| Compound | Symmetry | Functional | Result |
|---|---|---|---|
| Mg2Zn2S3Se | #156 | PW91 | average volume per atom 22.4 Å^3/atom |
| BiSb | F-43m | PBE+D4 | D(E) averaged from about 0.2 eV below to about 0.2 eV above E_F 0.493 states/eV per atom; Fermi velocity averaged over the Fermi surface 5.576 10⁵ m/s; energy per atom referenced to the P2/m structure 359.1 meV per atom |